When an O atom (bonded to 2 In and 2 Ga; 2.71 Å from the defect) at interstitial H (charge -1; as H on metal; nearest metals In at 1.8 Å, Ga at 2.1 Å, Ga at 2.6 Å, Ga at 2.8 Å and Ga at 2.8 Å) in InGaZnO4 quenched into the amorphous state at 3 K ps⁻¹ is calculated with HSE06 on r²SCAN geometries (remark: such values missed their lab check; a learned potential made the glass; usually not the lowest form at this charge; includes a lasting rearrangement of the glass), the nuclear quadrupole coupling constant C_Q of ¹⁷O is -4.40 MHz.